First-principles data

Calculations on CaTiS3 (Pm-3m) with SevenNet-l3i5 (machine-learned potential) yield a volume of 21.5 Å³/atom.
With DFT (PBEsol), we obtain for orthorhombic Co-Pt-Ga compound CoPtGa8 (No. 65) a formation energy of -0.21 eV/atom.
Calculations on Hf3ZrRu4 (C2/m) with PET-OMAD-S (machine-learned potential) yield a transverse speed of sound in a polycrystal of 2.690 km/s and an elastic Debye temperature of 350.4 K.
With MACE-MPA-0 (machine-learned potential), we obtain for BaGd2Se3 (C2/m) (+0.8% biaxial strain in the (100) plane) a volume of 28.7 Å³/atom.
Calculations on CrSn2O6 (P42/mnm) (-1.6% uniaxial strain along [110]) with r2SCAN meta-GGA yield a volume of 11.1 Å³/atom.
With r2SCAN meta-GGA, we obtain for Ca2CrP3 (P-1) (-2% biaxial strain in the (001) plane) a density of states within about 0.4 eV of the Fermi level of 0.392 states/eV per atom, an energy relative to the unstrained cell of 4.360 meV/atom and a mean in-plane stress, positive in tension of -1.743 GPa.
Calculations on orthorhombic yttrium germanide (YGe3) (No. 63) (at 6 GPa) with DFT (PBEsol) yield a density of states within about 0.2 eV of the Fermi level of 0.300 states/eV per atom.
With DFT (PBEsol), we obtain for tetragonal Mn-Co-Fe compound MnCoFe2 (No. 123) (+0.75% uniaxial strain along [001]) a magnetic moment of 1.84 μB/atom.
Calculations on tetragonal La-Cd-In compound LaCdIn5 (No. 123) with HSE06 hybrid DFT yield a volume of 27.3 Å³/atom.
With DFT-LDA, we obtain for trigonal Rh-Ni-Cu compound Rh4NiCu (No. 156) a calculated band gap of 0.00 eV.
With PET-OMAD-S+D3(BJ) (machine-learned potential), we obtain for trigonal LuCuP2Se6 (No. 163) (remark: without LO-TO splitting) a highest zone-center phonon of 459 cm-1.
Calculations on Mg2ZrTiO6 (P4/mmm) with revTPSS yield a volume of 12.6 Å³/atom.